Simulation summary

## SnGe₆Si (I4̄)
PET-OMat-S (machine-learned potential) results
formation energy: 0.03 eV per atom

## zinc diphosphide (Pna2₁)
r2SCAN+D3(BJ) results
formation energy: -0.31 eV per atom
experimental value: ZnP2 (phase not stated): formation enthalpy = -24.3 kcal/mol (298 K)

## RuRh₂Pd (P4/mmm)
DFT-LDA results
remark: doubtful: it includes the strain energy of another functional's geometry
formation energy: 0.04 eV per atom

## Hf₂PtSe₄S₂ (Cm)
PET-OMat-S+D3(BJ) (machine-learned potential) results
formation energy: -1.08 eV per atom

## HfPd₅In₄ (P4/mmm)
r2SCAN+SOC results
remark: doubtful: it includes the strain energy of another functional's geometry
formation energy: -0.60 eV per atom

## Mo₂CoNi₃Si₆ (Pm)
WC results
remark: doubtful: it includes the strain energy of another functional's geometry
formation energy: -0.32 eV per atom

## MgPdAuZn (F-43m)
rMS-RPBEl results
remark: doubtful: it includes the strain energy of another functional's geometry
formation energy: -0.55 eV per atom

## SrSnSeS (Cm)
RPA@r2SCAN results
formation energy: -1.46 eV per atom

## Ag₂HgSiS₄ (Pmn2₁)
MS0 results
remark: doubtful: it includes the strain energy of another functional's geometry
formation energy: -0.34 eV per atom

## In₈Ga₄Sb₉P₃ (Fmm2)
DFT (PBEsol) results
formation energy: -0.10 eV per atom

## RuCo₂Ni (R3m)
PET-OMat-S (machine-learned potential) results
formation energy: 0.13 eV per atom

## Cu₂In₃Ga₃P₄S₄ (I222)
PET-OMAD-S (machine-learned potential) results
formation energy: -0.42 eV per atom

## La₃Ir₇Rh₂ (R3̄m)
r2SCAN meta-GGA results
formation energy: -0.61 eV per atom

## Zr12Ag2ZnGa (Fm-3)
r2SCAN meta-GGA results
formation energy: -0.13 eV per atom

## Ca₃IrO₆ (R3̄)
MACE-MPA-0 (machine-learned potential) results
formation energy: -2.29 eV per atom

## HfTaS2Se2 (C2/m), sheet, 1 layer
HSE06+D3(BJ) results
remark: doubtful: it includes the strain energy of another functional's geometry
formation energy: -1.16 eV per atom

## BaTiS₄ (C2/c)
optB86b-vdW results
remark: doubtful: it includes the strain energy of another functional's geometry
formation energy: -1.48 eV per atom

## InGa₂As₂Sb (Imm2)
MS2 results
remark: doubtful: it includes the strain energy of another functional's geometry
formation energy: -0.20 eV per atom

## Cd₂Sn₂PSb₃ (C2)
r2SCAN meta-GGA results
formation energy: -0.09 eV per atom

## ZrTiWSi₂ (Cmmm)
HSE06 hybrid DFT results
formation energy: -0.76 eV per atom

## La2Pd4P3 (I-4m2)
MACE-MPA-0 (machine-learned potential) results
formation energy: -1.09 eV per atom

## Mn3Co2Pt3Ni4 (P4mm)
r2SCAN meta-GGA results
formation energy: -0.26 eV per atom

## BaMg₃La₂ (P4/mmm)
r2SCAN+D3(BJ) results
remark: doubtful: it includes the strain energy of another functional's geometry
formation energy: -0.08 eV per atom

## Pt₂STe₃ (C2/m)
HSE06+D3(BJ) results
remark: doubtful: it includes the strain energy of another functional's geometry
formation energy: -0.38 eV per atom